| compound | symmetry | system | functional | remark | result |
|---|---|---|---|---|---|
| freestanding (110)-oriented nonpolar Pbcn Hf$_{0.5}$Zr$_{0.5}$O$_{2}$ thin film with a thickness of 6 cation layers | - | indexed with a = 5.0 Å, b = 5.7 Å, c = 5.2 Å, alternating Hf/Zr layers, no adsorbates | PBEsol on r2SCAN+rVV10 geometries | not checked against measurements | surface energy (mean of both faces) 1.4 J/m²; energy relative to the bulk monoclinic (P21/c) phase 434.8 meV per cation; energy of the crystal that it was cut from relative to the bulk monoclinic (P21/c) phase 146.6 meV per cation; magnitude of the difference between its faces' vacuum levels 0.01 eV |
| a free-standing (-101) film of 8 cation layers cut from monoclinic (P21/c) HfO2 | - | in-plane lattice relaxed, with areas as cut, bare | HSE06 on r2SCAN+rVV10 geometries | not checked against measurements | surface energy (mean of both faces) 1.4 J/m²; energy relative to the bulk monoclinic (P21/c) phase 378.2 meV per cation; magnitude of the difference between its faces' vacuum levels 0.00 eV |
| a free-standing (-111) film of 5 cation layers cut from monoclinic (P21/c) ZrO2 | - | with 1 HCl taken up on each face per 44 Å² cell | r2SCAN+rVV10 | not checked against measurements | surface energy (mean of both faces, relative to the crystal and free HCl at 0 K) 0.6 J/m²; energy relative to the bulk monoclinic (P21/c) phase and free HCl at 0 K 161.8 meV per cation; energy change from the bare film (per HCl taken up, negative if favorable) -2.156 eV |
| tetragonal NbAl$_{3}$ | #139 | (213) facet, outer planes as cut: Nb/Al/Al/Al at depths of 0.0/0.4/0.7/1.1 Å, axes: 3.8 × 3.8 × 8.6 Å | RPBE//rev-vdW-DF2 | not checked against measurements | surface energy (at mid-range chemical potentials) 2.2 J/m² |
| suspended 4-cation-layer-thick TiO$_{2}$ membrane cut parallel to the (101) plane of anatase (I41/amd) | - | pristine surfaces, ε$_{biaxial}$ = -2% | LDA on r2SCAN+rVV10 geometries | not checked against measurements | surface energy (mean of both faces, relative to the equally strained crystal) 0.8 J/m²; magnitude of the difference between its faces' vacuum levels 0.01 eV |
| isolated Al$_{2}$O$_{3}$(001) slab of 6 cation layers built from the θ phase (C2/m) | - | indexed on a 11.8 × 2.9 × 5.6 Å cell, 2×1 cell, with 2 × (O replaced by 2 F) on each face per 34 Å² cell | LDA on r2SCAN+rVV10 geometries | not checked against measurements | surface energy (mean of both faces, relative to the crystal and free HF and H2O at 0 K) -0.7 J/m²; energy relative to the bulk α (corundum, R-3c) phase and free HF and H2O at 0 K 4.2 meV per cation; energy of the crystal that it was cut from relative to the bulk α (corundum, R-3c) phase 127.8 meV per cation; energy change from the bare film (per O replaced by 2 F, taking up HF and giving off H2O, negative if favorable) -3.558 eV; magnitude of the difference between its faces' vacuum levels 0.00 eV |